Formula & Symmetry & Theory & Remark & Bulk/shear modulus ratio & Longitudinal acoustic velocity [km/s] & Transverse wave speed c_T [km/s] & Average sound velocity [km/s] & Debye temperature [K] & Minimum lattice thermal conductivity [W m⁻¹ K⁻¹] \\
\hline
Ta2Ni3Al & P63/mmc & DFT (r2SCAN) & metallic, and in good metals electrons carry most of the heat & 2.08 & 5.42 & 2.93 & 3.27 & 412 & 1.1 \\
Ti4MnRu5 & P4/mmm & DFT (r2SCAN) & metallic, and in good metals electrons carry most of the heat & 1.95 & 6.46 & 3.56 & 3.97 & 487 & 1.3 \\
RuOF2 & Immm & r2SCAN+rVV10 & - & 1.62 & 5.38 & 3.13 & 3.47 & 453 & 1.2 \\
AgInAl4Te8 & C2 & r2SCAN+rVV10 & - & 1.85 & 3.38 & 1.90 & 2.11 & 198 & 0.40 \\
Mg3In2Sn3 & Immm & DFT (r2SCAN) & metallic, and in good metals electrons carry most of the heat & 4.57 & 3.29 & 1.35 & 1.53 & 158 & 0.40 \\
K4CdV5O15Cl & P4 & DFT (r2SCAN) & - & 1.96 & 4.63 & 2.55 & 2.85 & 330 & 0.82 \\
Nb4Ni & Fmmm & DFT (r2SCAN) & metallic, and in good metals electrons carry most of the heat & 3.55 & 5.37 & 2.43 & 2.74 & 320 & 0.88 \\
Ba6MgPd & Amm2 & DFT (r2SCAN) & metallic, and in good metals electrons carry most of the heat & 2.05 & 2.14 & 1.16 & 1.30 & 103 & 0.18 \\
Pd4CuSn & C2/m & DFT (r2SCAN) & metallic, and in good metals electrons carry most of the heat & 5.20 & 4.31 & 1.69 & 1.91 & 230 & 0.70 \\
Sr2MnGeSe5 & Cmc21 & r2SCAN+rVV10 & metallic, and in good metals electrons carry most of the heat & 1.92 & 3.83 & 2.12 & 2.37 & 238 & 0.52 \\
C14H24Cl2N4O10 & P-1 & r2SCAN+rVV10 & - & 3.37 & 4.13 & 1.91 & 2.15 & 307 & 1.0 \\
CaLa2In2 & P4/mbm & DFT (r2SCAN) & metallic, and in good metals electrons carry most of the heat & 2.02 & 3.68 & 2.01 & 2.24 & 206 & 0.41 \\
CaZr2Ir2 & I4/mmm & DFT (r2SCAN) & metallic, and in good metals electrons carry most of the heat & 3.73 & 4.34 & 1.93 & 2.18 & 230 & 0.57 \\
Ca2ZrPt7P3 & I-4m2 & DFT (r2SCAN) & metallic, and in good metals electrons carry most of the heat & 2.94 & 4.43 & 2.14 & 2.41 & 277 & 0.73 \\
kononovite (NaMg(SO4)F) & - & DFT (r2SCAN) & - & 1.70 & 6.37 & 3.66 & 4.06 & 537 & 1.5 \\
Pd8Ga & I4/mmm & DFT (r2SCAN) & metallic, and in good metals electrons carry most of the heat & 4.21 & 4.58 & 1.94 & 2.20 & 267 & 0.78 \\
C32H30Ag2N4O8 & P-1 & r2SCAN+rVV10 & - & 2.24 & 4.60 & 2.43 & 2.72 & 388 & 1.2 \\
Zr2Ru5InB2 & P4/mbm & DFT (r2SCAN) & metallic, and in good metals electrons carry most of the heat & 2.15 & 6.19 & 3.32 & 3.70 & 458 & 1.2 \\
VMoZn4 & F-43m & DFT (r2SCAN) & metallic, and in good metals electrons carry most of the heat & 1.37 & 5.58 & 3.39 & 3.75 & 464 & 1.2 \\
Sr4Mg3Ag2 & C2/m & DFT (r2SCAN) & metallic, and in good metals electrons carry most of the heat & 2.30 & 3.14 & 1.65 & 1.84 & 170 & 0.34 \\
Ag2MgTeSe4 & Imma & DFT (r2SCAN) & metallic, and in good metals electrons carry most of the heat & 2.64 & 3.94 & 1.98 & 2.22 & 234 & 0.55 \\
Ni8Ga2Si & C2/m & DFT (r2SCAN) & metallic, and in good metals electrons carry most of the heat & 3.30 & 5.75 & 2.67 & 3.01 & 404 & 1.3 \\
NiUS3 & Pnma & DFT (r2SCAN) & - & 2.08 & 4.30 & 2.32 & 2.59 & 291 & 0.71 \\
MoO(PO4) & Pnma & r2SCAN+U & - & 1.53 & 5.53 & 3.27 & 3.62 & 461 & 1.2 \\
Y2Pd12Si7 & P-3 & DFT (r2SCAN) & metallic, and in good metals electrons carry most of the heat & 2.65 & 5.42 & 2.72 & 3.05 & 363 & 0.97 \\
Co6Zn2CN & P4/mmm & DFT (r2SCAN) & metallic, and in good metals electrons carry most of the heat & 2.17 & 6.58 & 3.52 & 3.93 & 538 & 1.6 \\
Tl6UO12 & R-3 & DFT (r2SCAN) & - & 3.82 & 4.20 & 1.85 & 2.09 & 257 & 0.75 \\
Ba2Pt2Cu & Immm & DFT (r2SCAN) & metallic, and in good metals electrons carry most of the heat & 2.68 & 3.11 & 1.55 & 1.74 & 177 & 0.40 \\
Ba3RhCu & P21/m & DFT (r2SCAN) & metallic, and in good metals electrons carry most of the heat & 1.90 & 2.35 & 1.31 & 1.46 & 130 & 0.25 \\
Sr2YSbO6 & Fm-3m & DFT (r2SCAN) & - & 2.01 & 6.62 & 3.62 & 4.04 & 495 & 1.3 \\
Ba3Co(CN)3 & P63/m & DFT (r2SCAN) & - & 2.21 & 4.49 & 2.38 & 2.66 & 289 & 0.69 \\
β-MgCl2 & P-3m1 & r2SCAN+rVV10 & - & 1.68 & 4.21 & 2.43 & 2.69 & 286 & 0.64 \\